DFT results

With HSE, we obtain for interstitial H near the SiO2/Si(001) interface (interface 1, 0.5 Å deep in Si, 1 bonded O neighbours when charged +1, 1 bonded Si when charged -1) (remark: one site in one model; its depth differs with its charge; this method missed its lab check) an E(0/-1) − EV, with EV of amorphous SiO2 of 4.44 eV and a separation between the amorphous SiO2 conduction-band edge and the 0/-1 trap level, EC − Et of 3.03 eV.